Calculated properties

Crystal, Space group, Case, Method, Remark, Surface energy [J/m²], measured
NbTiO4, Cmmm, "(1 0 0) surface, 13.2 Å thick", DFT (PBE), doubtful: it includes the strain energy of another functional's geometry, 0.5, -
hcp gold, P63/mmc, "(0001) surface, 21.9 Å thick", DFT (r2SCAN), doubtful: it includes the strain energy of another functional's geometry, 0.8, Au (Fm-3m): mean surface energy = 1.35 J/m² (solid-vapor)
ordered Ta0.5Nb0.5N, P-6m2, "(11-20) surface, 8.9 Å thick", DFT (PBE), -, 2.5, -
PdAuSn8, C222, "(010) surface, 17.7 Å film", RPBE, doubtful: it includes the strain energy of another functional's geometry, 0.3, -
hexagonal lanthanum oxysulfide, -, "(11-20) surface, 6.0 Å thick", MACE-MPA-0+D3(BJ) (machine-learned potential), -, 1.2, -
AgCuAs2S2, Pmn21, "(100) surface, 7.8 Å film", DFT-LDA, doubtful: it includes the strain energy of another functional's geometry, 0.6, -
Li2Au5, C2/m, "(1 0 0) surface, 14.0 Å thick", PET-OMAD-S (machine-learned potential), -, 0.9, -
NaCl-type lanthanum monoselenide, -, "(0 0 1) surface, 18.3 Å thick", PW91, doubtful: it includes the strain energy of another functional's geometry, 0.5, -